Task: estimate the GGA-PBEsol result for the (100) facet of ordered HgSe0.5Te0.5 (P-4m2, no. 115) (6.7 Å film).
Answer: electron affinity (EA) 4.43 eV

Task: estimate the WC result for the neutral Nb vacancy (site 1 of 2) in Nb3CN2 (Immm, no. 71) (30-atom cell, from the pure elements) (remark: doubtful: it includes the strain energy of another functional's geometry).
Answer: formation enthalpy 1.95 eV

Task: estimate the HSE result for the neutral Se vacancy in a sheet of Hf3Se2 (20-atom cell).
Answer: theoretical gap between the highest occupied and lowest unoccupied levels 0.000 eV

Task: estimate the LDA result for the (010) facet of Pb4O2SBr2 (C2/m, no. 12) (8.1 Å film).
Answer: theoretical min. direct gap 1.984 eV